Computed values

isolated Bi adatom at the A step of stepped Ti(0001) (square microfacet); transition-state theory on RPBE with PBEsol's prefactor (remark: the same calculation in r2SCAN+rVV10 missed its lab check on barriers); step-edge diffusion hop rate per path along the lower side of the step at 25 °C: 8.8e+08 s⁻¹; step-edge diffusion hop rate per path along the lower side of the step at 100 °C: 3.7e+09 s⁻¹; step-edge diffusion hop rate per path along the lower side of the step at 250 °C: 1.9e+10 s⁻¹; step-edge diffusion hop rate per path along the lower side of the step at 400 °C: 4.7e+10 s⁻¹